Calculations on monoclinic TiRbF₅ (C2/m) with DFT-r2SCAN yield a total magnetic moment per atom of 0.00 Bohr magnetons per atom.

Calculations on Zr5Sn3 (P63/mcm) with r2SCAN+rVV10 yield a total magnetic moment per atom of 0.00 Bohr magnetons per atom.